Simulation summary

We ran PBE on the (111) facet of VIr3 [Pm-3m] (slab thickness = 8.8 Å) (remark: doubtful: it includes the strain energy of another functional's geometry) and found that its surface energy γ is 2.76 J/m^2.